Simulation summary

| crystal | space group | system | theory | remark | result |
|---|---|---|---|---|---|
| Ca-Cu-Sn compound CaCu$_2$Sn$_2$ | Cmcm | - | r2SCAN-L | - | density of states within about 0.2 eV of the Fermi level 0.351 states/eV per atom; energy relative to the C2/m structure 34.99 meV/atom |
| Pb$_2$Hg$_2$S$_3$Te | Pmmm | on the lattice of Cd2Hg2S3Te | HSE06 | - | density of states within about 0.2 eV of the Fermi level 0.148 states/eV per atom |
| 1T-platinum diselenide | - | - | r2SCAN | - | density of states within about 0.2 eV of the Fermi level 0.235 states/eV per atom; mean Fermi velocity 4.375 10⁵ m/s |
| lanthanum nickel palladium nitride La$_4$NiPdN$_4$ | Cmmm | +3.6% biaxial strain in the (001) plane, other dimensions held | GAM | - | density of states within about 0.2 eV of the Fermi level 0.263 states/eV per atom |
| BaSrAu$_3$Pb$_4$As | Pmm2 | on the lattice of BaSrAu3Al4As | r2SCAN+SOC | doubtful | density of states within about 0.2 eV of the Fermi level 0.300 states/eV per atom |
| TiSnS4 | P2/m | - | SOGGA | - | density of states within about 0.2 eV of the Fermi level 0.177 states/eV per atom |
| Hf2Si | I4/mcm | - | HSE12 | - | density of states within about 0.2 eV of the Fermi level 0.233 states/eV per atom |
| Y-Ru-Cd compound YRu$_2$Cd$_3$ | P6/mmm | at 20 GPa | PBEsol | - | density of states within about 0.2 eV of the Fermi level 0.823 states/eV per atom |
| Ru-Cu compound Ru$_4$Cu | Immm | +2.4% biaxial strain in the (001) plane, other dimensions held | r2SCAN | - | density of states within about 0.2 eV of the Fermi level 1.084 states/eV per atom; energy relative to the unstrained cell 30.89 meV/atom; mean in-plane stress, positive in tension 14.66 GPa |
| perovskite-type CeRh$_3$B | - | - | WC | doubtful: the average over energy may be far from the value at the Fermi level itself, and can even change the other way | density of states within about 0.2 eV of the Fermi level 2.317 states/eV per atom |
| ZrPdAuIn | F-43m | +2% biaxial strain in the (111) plane, other dimensions held | HSE06 | - | density of states within about 0.2 eV of the Fermi level 0.335 states/eV per atom; mean Fermi velocity 7.618 10⁵ m/s |
| palladium silicide Pd$_3$Si$_4$ | R$\bar{3}$m | -2.4% biaxial strain in the (0001) plane | HLE17 | - | density of states within about 0.2 eV of the Fermi level 0.396 states/eV per atom |
| Mg-Zn-Al compound Mg$_2$ZnAl | P6$_3$/mmc | - | SOGGA | doubtful | density of states within about 0.2 eV of the Fermi level 0.331 states/eV per atom |
| Y-Pb compound YPb$_3$ | Pm$\bar{3}$m | on the lattice of CaPb3 | SCAN | doubtful | density of states within about 0.2 eV of the Fermi level 0.497 states/eV per atom; mean Fermi velocity 6.518 10⁵ m/s |
| Ir-Co compound Ir$_3$Co | I4/mmm | -1% uniaxial strain along [001] | r2SCAN | - | density of states within about 0.2 eV of the Fermi level 0.735 states/eV per atom; mean Fermi velocity 4.904 10⁵ m/s; spin polarisation near the Fermi level -16.60 %; largest spin moment on one atom 2.063 μB |
| Ru-Cu-Co compound Ru$_3$Cu$_4$Co | Amm2 | - | r2SCAN | doubtful: the cells may differ in a second way, such as a distortion that only some of them made, so their differences needn't come from the stated change | density of states within about 0.2 eV of the Fermi level 0.984 states/eV per atom |